DFT-r2SCAN gives the Zr<sub>4</sub>CN (110) surface (Imma) (Zr<sub>4</sub>CN-terminated, with Zr<sub>4</sub>CN beneath) a work function of 3.49 eV.

DFT-r2SCAN gives the Ag<sub>2</sub>CrO<sub>2</sub> (0001) surface (P-3m1) (Ag-terminated, with Ag beneath) a work function of 4.39 eV.

DFT-r2SCAN predicts that the ScHfCoIr (111) surface (F-43m) (terminated by half a layer of Co, with Hf beneath) has a work function of 3.41 eV.

DFT-r2SCAN gives the PuSn<sub>3</sub> (110) surface (Pm-3m) (terminated by half a layer of Sn, with PuSn beneath) a work function of 3.99 eV.

DFT-r2SCAN predicts that the (100) surface of half-Heusler ScPdSb (F-43m) (ending in half a plane of Pd over ScSb) has a work function of 3.65 eV.

r2SCAN+rVV10 predicts that the Ba<sub>3</sub>Pd<sub>2</sub>Sb<sub>4</sub> (100) surface (C2/m) (terminated by half a layer of Ba, with Sb beneath) has a work function of 3.02 eV.

r2SCAN+rVV10 gives the (011) surface of Y3SbTe2 (Immm) (ending in Y over Sb) a work function of 2.97 eV.

DFT-r2SCAN predicts that the LaAg<sub>3</sub>Al<sub>2</sub> (10-10) surface (P6/mmm) (terminated by half a layer of Al, with LaAg beneath) has a work function of 3.74 eV.

r2SCAN+rVV10 predicts that the antiperovskite Sr<sub>3</sub>SnO (111) surface (Sr<sub>3</sub>Sn-terminated, with O beneath) has a work function of 3.14 eV.

DFT-r2SCAN predicts that the (100) surface of Sc2Nb3Si4 (Pnma) (ending in Nb3Si2 over Si) has a work function of 4.23 eV.

DFT-r2SCAN gives the ZrCr<sub>2</sub> (001) surface (Cmcm) (terminated by 3 Cr, with Zr beneath) a work function of 4.29 eV.

DFT-r2SCAN predicts that the Mn<sub>3</sub>InC (111) surface (Pm-3m) (C-terminated, with Mn<sub>3</sub>In beneath) has a work function of 4.75 eV.

DFT-r2SCAN predicts that the Ni<sub>3</sub>Pt (001) surface (Pmmm) (Ni-terminated, with Ni and Pt beneath) has a work function of 4.11 eV.

DFT-r2SCAN gives the Hf<sub>2</sub>InN (10-11) surface (P6<sub>3</sub>/mmc) (terminated by half a layer of N, with In beneath) a work function of 3.87 eV.

DFT-r2SCAN gives the Zr<sub>4</sub>GaN<sub>2</sub> (100) surface (Cmcm) (Zr<sub>4</sub>GaN<sub>2</sub>-terminated, with Zr<sub>4</sub>GaN<sub>2</sub> beneath) a work function of 3.18 eV.

r2SCAN+rVV10 predicts that the La<sub>5</sub>Sb<sub>3</sub>Br (10-11) surface (P6<sub>3</sub>/mcm) (La-terminated, with Sb beneath) has a work function of 2.93 eV.